Calculated properties

We ran HSE06 on Sr₃VPO₈ in R3m, rhombohedral and found that its lowest optical phonon at the zone centre (negative if imaginary) is -73.04 cm⁻¹.